Calculated properties

1. orthorhombic Ni3Sb(1 0 0) surface, 8.6 Å film: DFT-PBE surface energy γ 1.2 J m-2
2. SnSSe(1 1 0) surface [Imma], 10.6 Å film: r2SCAN+D3(BJ) (remark: doubtful: it includes the strain energy of another functional's geometry) surface energy γ 0.5 J m-2
3. Zn4S3Se(0 1 0) surface [Cm], 3.9 Å film: DFT-PBE surface energy γ 0.3 J m-2
4. ScZn2Te3H(11-20) surface [P-6m2], 7.8 Å film: AM05 (remark: doubtful: it includes the strain energy of another functional's geometry) surface energy γ 0.2 J m-2
5. MgO [Fm-3m], (110) surface, 10.5 Å film: PET-OMAD-S+D3(BJ) (machine-learned potential) surface energy γ 2.9 J m-2 [measured: MgO (Fm-3m): mean surface energy 1 J/m² (298 K)]
6. NaAgO(1 1 0) surface [F-43m], 9.9 Å film: RPBE surface energy γ 0.3 J m-2
7. Cu6Zn [R-3m], (11-20) surface, 6.4 Å film: WC (remark: doubtful: it includes the strain energy of another functional's geometry) surface energy γ 2.2 J m-2
8. InGaS3(11-20) surface [R3c], 12.7 Å film: PET-OMat-S (machine-learned potential) (remark: doubtful: the cells may differ in a second way, such as a distortion that only some of them made, so their differences needn't come from the stated change) surface energy γ -0.1 J m-2
9. Mn2IrGe [F-43m], (110) surface, 6.2 Å film: MACE-MPA-0 (machine-learned potential) surface energy γ 1.4 J m-2
10. TiMoN2 [P-6m2], (11-20) surface, 5.7 Å film: DFT (LDA) surface energy γ 2.7 J m-2
11. bcc Fe(1 1 1) surface [Im-3m], 9.7 Å film: EAM (force field) surface energy γ 1.9 J m-2 [measured: Fe (Im-3m): mean surface energy 2.1 J/m² (generally measured just below the melting point)]
12. Y2PtZn(1 1 0) surface [P4/mmm], 5.0 Å film: PET-OMat-S (machine-learned potential) surface energy γ 0.9 J m-2
13. TiTaAgAl3(0 1 0) surface [Amm2], 4.0 Å film: DFT-PBE surface energy γ 1.7 J m-2
14. TiTaAl2 [Pmmm], (110) surface, 6.9 Å film: DFT-r2SCAN (remark: doubtful: it includes the strain energy of another functional's geometry) surface energy γ 2.0 J m-2
15. CoWP [Pnma], (001) surface, 6.7 Å film: vdW-DF surface energy γ 2.3 J m-2
16. In4NPAs2(11-20) surface [R3m], 8.1 Å film: PET-OMat-S (machine-learned potential) surface energy γ 0.3 J m-2